Computed values

We ran RPBE//r2SCAN+rVV10 on the removal of one surface atom as AlF3(g) on initially bare AlN(10-10), after adsorbing 13.0 F per nm² (0.93 nm² cell) (remark: not checked against measurements; a rebuilt layer, which a real surface needn't reach; an upper bound; not fully relaxed) and found that its E_rem, lowest value among the sites found, any ligands sourced from the surface is 1.84 eV. We ran r2SCAN+rVV10 on Ta(NMe2)5 adsorbed on Si(100)-(2×1), with one F on each dimer atom (coverage 0.85 per nm², reacted: split into TaC8H24N4F (with F from the surface, unbound) and C2H6N (on Si), 1 Ta-N bond opened) (remark: not checked against measurements; other products may be lower) and found that its reactive adsorption energy E_ads vs. gas-phase adsorbate (more negative = stronger binding) is -1.61 eV. When the Na–Br pair (neutral atoms, isolated) (lowest electronic state found, spin-unrestricted) is calculated with scalar-relativistic r2SCAN, the net number of unpaired spins at a separation of 1.1 Å is 0.00, the net number of unpaired spins at a separation of 1.2 Å is 0.00, the net number of unpaired spins at a separation of 1.3 Å is 0.00, the net number of unpaired spins at a separation of 1.4 Å is 0.00, the net number of unpaired spins at a separation of 1.5 Å is 0.00 and the net number of unpaired spins at a separation of 1.6 Å is 0.00. We ran optB88-vdW//rev-vdW-DF2 on CHCHCHCHCH* dissociation to CHCHCHCCH* + H* on the CoSi(100) surface exposing both Co and Si (remark: not checked against measurements) and found that its reaction energy relative to isolated adsorbed species, without coadsorbate interactions is 0.64 eV. We ran a mean-field microkinetic model on RPBE//rev-vdW-DF2 (worse than guessing on published processes) on thermal ALD of TaN on N-terminated ε-TaN(10-11) from TaCl5, then N2H4 (doses: 10 Pa for 2 s then 100 Pa for 10 s, with 5 s purges) (remark: this model missed its lab check; the model lacks some of a nitride's states, so a lack of growth may be false; self-limited growth, off the film's composition) and found that its net GPC (N, 300 °C) is 0.34 atoms/nm² and its net GPC (Ta, 300 °C) is 0.22 atoms/nm². When H2SO4-induced splitting of In(OH)2(H2O)-OIn(OH)2(H2O) (In2O3 model cluster) at its In–O bond under aqueous conditions (3 further explicit waters, etchant at 1 mol/L, its parts already together, a path on which the metal first binds the new group) is calculated with ωB97M-V/SMD//B3LYP-D4 (remark: this method missed its lab check; the change with temperature is unreliable; the metal has fewer neighbors than in many solids, so may react far more easily than its film; the metal may hold too few waters; ωB97M-V's barriers on metals are below measured ones; forms with a further bridge, which can be much lower, were left out), the activation free energy at 80 °C (largest rise from the reactants or any earlier minimum) is 61.9 kJ/mol, the log₁₀(k_TST/s⁻¹) per bond (80 °C, [preassociated etchant] = 1 M) is 3.7, the activation free energy at 160 °C (largest rise from the reactants or any earlier minimum) is 63.7 kJ/mol and the log₁₀(k_TST/s⁻¹) per bond (160 °C, [preassociated etchant] = 1 M) is 5.3. We ran RPBE//rev-vdW-DF2 on the reaction SiH4* + F* → SiH3* + HF* on Mo(110) precovered with 10.7 F per nm² (1.12 nm² cell) (remark: the layer rearranges into a higher form than its reference, and a lower one may exist; an adsorbed state may be short-lived; it may split as it lands; the layer has a lower arrangement that the search missed; the barrier may be too high, as the path starts above the reactants' lowest state; only an estimate, as no saddle converged) and found that its reaction barrier referenced to the separately adsorbed reactants is 1.71 eV. We ran harmonic transition-state theory on r2SCAN+rVV10//rev-vdW-DF2 on the surface reaction Rh(CH2CHCH2)(CO)2(ads) + H(ads) → Rh(CO)2(ads) + CH3CHCH2(ads) on Al/Rh-terminated RhAl(110) (remark: the same calculation in rev-vdW-DF2 missed its lab check on barriers; the saddle is only one stage's, and another may be higher; DFT didn't follow the whole path) and found that its common logarithm of the rate constant of the forward reaction in s⁻¹ per site, at 200 °C and unit coverages is 3.9, its common logarithm of the rate constant of the forward reaction in s⁻¹ per site, at 300 °C and unit coverages is 5.4, its common logarithm of the rate constant of the forward reaction in s⁻¹ per site, at 400 °C and unit coverages is 6.5 and its log₁₀(k_−1/s⁻¹), reverse step, per site with θ = 1 for each reacting adsorbate, T = 300 °C is 4.6. We ran PBEsol on ReCoB in Pnma (r2SCAN structure, axes b < a < c) and found that its (ρ₀λ)_a, constant mean free path is 22.0 ×10⁻¹⁶ Ω m², its (ρ₀λ)_b, constant mean free path is 8.27 ×10⁻¹⁶ Ω m², its ρλ along the c axis at constant λ is 17.0 ×10⁻¹⁶ Ω m² and its resistivity times electron mean free path (same λ for all states, from the directional mean of the conductivity) is 13.3 ×10⁻¹⁶ Ω m². When CH3CNHCH2(ads) → CH3CNHCH(ads) + H(ads) on the Ru(0001) surface is calculated with harmonic transition-state theory on RPBE//rev-vdW-DF2, the log10 k_fwd (s⁻¹) at 200 °C is 12.2, the log10 k_fwd (s⁻¹) at 300 °C is 12.5, the log10 k_fwd (s⁻¹) at 400 °C is 12.8 and the log₁₀(k_−1/s⁻¹), reverse step, per site with θ = 1 for each reacting adsorbate, T = 300 °C is 7.6. We ran ωB97M-V//ωB97X-D3(BJ) on the gas-phase dissociative electron attachment e⁻ + Si(vinyl)Cl3 → SiCl3 + C2H3⁻ (remark: not checked against measurements) and found that its 0 K thermochemical threshold energy is 3.65 eV. When a t-ZrO2 (101) slab in vacuum (P42/nmc, 6 cation layers) (indexed on a 3.6 × 3.6 × 5.2 Å cell, bare, doped with 2 La for Zr and 1 O vacancy per 45 Å² cell, dopants in the second cation layer) is calculated with one-shot HSE06 on r2SCAN+rVV10 orbitals and geometries (remark: the same calculation in r2SCAN+rVV10 missed its lab check; the doped film is only metastable; the doped film is only metastable with the dopants in the middle), the energy of segregation from the slab's innermost layers (negative when energetically favourable) is -0.407 eV per La. We ran DD-PBE0 on interstitial H in amorphous In-Ga-Zn-O with an In:Ga:Zn atomic ratio of 5:1:3 (168-atom sample no. 3, Fermi level at the conduction band minimum, against ½H2) (remark: a learned potential made the glass; not checked against measurements) and found that its formation energy of the energetically most favourable site, charge +1 is -1.10 eV and its formation energy at the most stable site in charge state -1 (hydride only at charge -1) is 0.89 eV. We ran B2GP-PLYP-D3(BJ)//ωB97X-D3(BJ) on gaseous Zr(CH2tBu)Cl3 (name: trichloro(neopentyl)zirconium) (remark: not checked against measurements) and found that its ionization energy without geometry relaxation is 9.51 eV, its adiabatic ionization energy (AIE) including structural rearrangement of the cation is 8.60 eV, its vertical EA is 0.59 eV, its electron affinity (adiabatic) is 1.14 eV and its vertical electron detachment energy of the anion is 1.64 eV. When interstitial C diffusion in Ge (path: the lowest for long-range travel, charge 0) is calculated with r2SCAN, the migration barrier is 0.56 eV. When gaseous GaF3(CO) (name: carbonyltrifluorogallium) is calculated with CCSD(T)//ωB97X-D3(BJ) (remark: not checked against measurements), the ionization energy without geometry relaxation is 14.50 eV, the vertical EA is 0.03 eV, the electron affinity (adiabatic) is 1.63 eV and the vertical electron detachment energy of the anion is 2.90 eV. We ran HSE06-D3(BJ)//r2SCAN+rVV10 on the etch step *OH + *OH → *O + H2O(g) (H2O forming from OH and a neighbouring OH; once the site has reacted with 2 HCl) on amorphous HfO2 with an unpassivated surface (1.19 nm² cell) (remark: not checked against measurements; one patch of a glass that a learned potential made; the initial surface may have a lower form) and found that its energy barrier is 1.22 eV and its reverse barrier from the adsorbed products is 0.29 eV. We ran r2SCAN ΔSCF on r2SCAN+rVV10 geometries on an I atom (in I3Si; bonded to Si, and to Al of the surface; one of 2 alike) of reacted SiI4 (split into I3Si (on Al and O) and I (on Al)) on clean α-Al2O3(0001) (coverage 0.73 per nm²) (remark: not checked against measurements; other products may be lower) and found that its EB(I 3d5/2) − EB(I 3d5/2, I bonded to Si in SiI4 gas) is -0.53 eV, its I 3d5/2 CLS in the initial-state approximation, relative to I bonded to Si in isolated SiI4 molecules is 0.35 eV and its final-state relaxation contribution to the I 3d5/2 chemical shift from iodine bonded to silicon in the free SiI4 molecule is -0.88 eV. We ran rev-vdW-DF2 on subsurface O interstitial at the Si-terminated Mo3Si(110) surface (1.5 O atoms/nm², most stable site up to 2.15 Å deep) and found that its O height above the topmost atoms of the clean surface is -0.78 Å, its shortest d(O–Mo) is 1.99 Å and its QTAIM charge of O is -1.16 e. We ran r2SCAN on an O atom (bonded to 1 In, 2 Ga and 1 Zn; 3.28 Å from the defect) at interstitial H (charge +1; as a hydroxyl; nearest metals Ga at 2.4 Å, In at 2.5 Å, In at 2.7 Å, In at 2.9 Å and In at 3.0 Å) in am-InGaZnO4 (remark: not checked against measurements; a learned potential made the glass; without the cell's charged background, about 0.2 eV higher per unit of positive charge; with the core hole its sign may differ) and found that its initial-state O 1s core-level binding energy shift relative to the O average in the defect-free film is 0.34 eV and its defect-induced initial-state shift in the O 1s binding energy of the same atom is 0.16 eV. We ran PBEsol (partly with r2SCAN force constants) + T-matrix and Boltzmann transport on C at the Ga position (C_Ga) in α-Ga2O3 in R-3c (charge +1, C relaxed off the site, no free-carrier scattering, averaged over directions) (remark: the same calculation in r2SCAN missed its lab check on dopants that give free carriers; the defect's scattering is probably a little low) and found that its defect concentration for a 10% reduction in lattice thermal conductivity at room temperature is 4.2e+19 cm^-3 and its defect concentration for a 50% reduction in lattice thermal conductivity at room temperature is 6.3e+20 cm^-3. We ran r2SCAN with HSE06 band edges on Cu at the Zr position (Cu_Zr) in monoclinic ZrO2 in P21/c (remark: less sure for a partly filled d or f shell; the carriers may be the host's own; a charge may not be stable; the host's gap may be too narrow; this method missed its lab check) and found that its (+3/+2) charge transition level above the VBM is 0.33 eV and its (+3/+2) charge transition level below the CBM is 4.88 eV. We ran HSE06 on Hf at the Si position (Hf_Si) in beta-Si3N4 (net spin 1 μB at charge -1 and 0 μB at charge -2) and found that its configuration-coordinate difference ΔQ between the q = -1 and q = -2 equilibrium geometries is 2.26 amu^½ Å and its largest shift in atomic position between the relaxed -1 and -2 charge states is 0.22 Å. When the transition state of the gas-phase protolysis Cu(iPr-amd) + N2H4 → Cu(NH2NH) + HiPr-amd (singlet path; HiPr-amd: N,N'-diisopropylacetamidine, iPr-amd: N,N'-diisopropylacetamidinate) is calculated with ωB97X-D3(BJ), the distance between the H and N atoms of the bond being made is 1.28 Å and the MBO(H···N) for the bond being formed is 0.47.